First-principles data

| formula | symmetry | case | method | remark | result |
|---|---|---|---|---|---|
| rock-salt MgSe | Fm-3m | (110) surface, 11.7 Å film | DFT-PBEsol | - | valence band maximum below the vacuum level 4.99 eV |
| GeSSe$_{5}$Sn$_{2}$ | - | Sb atom occupying a Sn lattice site (next to 2 S and 4 Se) in a sheet, 1 in every 6 substituted | r2SCAN+rVV10 | doubtful | net spin magnetization integrated over the cell 1 μ_B |
| breithauptite (nickel antimonide) | - | (10$\bar{1}$0) face, 13.6 Å thin film | DFT (LDA) | - | electronic DOS in a window of about ±0.2 eV centered on the Fermi energy 0.600 states/eV per atom |
| MoSi$_{2}$Ti(100) surface | Pmn2$_{1}$, orthorhombic | 7.9 Å thin film | WC | doubtful: it includes the strain energy of another functional's geometry | surface energy per unit area 2.11 J/m² |